Simulation summary

formula  symmetry  case  functional  remark  result
orthorhombic CaO6PbSn2  Amm2  -  GGA-PBE  -  volume 13.9 Å³/atom
rhombohedral Co2Cu3  R-3m  -  EAM (force field)  -  shear modulus (Hill average) 57.97 GPa; Young's modulus (Hill average) 152.1 GPa; elastic constant C11 241.8 GPa; elastic constant C12 98.41 GPa; elastic constant C13 71.69 GPa; elastic constant C33 247.7 GPa
trigonal C4Ge2Pb3Si3  P3m1  -3% strain applied along the [1-100] axis  DFT-LDA  -  density of states within about 0.4 eV of the Fermi level 0.189 states/eV per atom
monoclinic Ga3N8Nb3  Pm  -  PET-MAD-S 1.6 (machine-learned potential)  -  shear modulus (Hill average) 50.71 GPa; Young's modulus (Hill average) 133.3 GPa; Poisson's ratio (Hill average) 0.314; longitudinal speed of sound in a polycrystal 6.040 km/s; transverse speed of sound in a polycrystal 3.146 km/s; elastic Debye temperature 436.0 K
monoclinic CdSeTe2Zn2  Cm  (010)-plane biaxial strain: +1.2%  vdW-DF2  -  hole mass (harmonic mean over directions) 0.131 m_e
tetragonal strontium titanium oxide  P4/mbm  (110)-plane biaxial strain: +1.6%  rigid-ion Morse (force field)  -  energy relative to the unstrained cell 4.676 meV/atom; mean in-plane stress, positive in tension 3.797 GPa
GeSi9C2  Cm  -  PET-OMAD-S (machine-learned potential)  without LO-TO splitting  highest zone-center phonon frequency 731 cm-1
monoclinic ordered NbW0.5Mo0.5  P2/m  (100)-plane biaxial strain: -2.4%  r2SCAN meta-GGA  -  density of states within about 0.2 eV of the Fermi level 0.612 states/eV per atom; mean Fermi velocity 6.551 10⁵ m/s; energy relative to the unstrained cell 14.89 meV/atom; mean in-plane stress, positive in tension -6.104 GPa
hexagonal NaO9Sb3  P6/mmm  (0001)-plane biaxial strain: +2%  GGA-PBE  -  lattice constant a 7.656 Å; lattice constant c 3.958 Å; density 4.399 g/cm³; mean distance to the nearest neighbour 2.051 Å; shortest distance from Na to its first shell of neighbours 2.665 Å; longest distance from Na to its first shell of neighbours 2.665 Å
YCoO3  P4mm  at 6 GPa  PET-OMAD-S (machine-learned potential)  -  volume 10.0 Å³/atom
LaTiFe4Si4  C2/m  -  SevenNet-0 (machine-learned potential)  -  bulk modulus 162 GPa
SrAu2  P6/mmm  -1.5% biaxial strain in the (0001) plane  PBE+D3(BJ)  without LO-TO splitting  highest zone-center phonon frequency 141 cm-1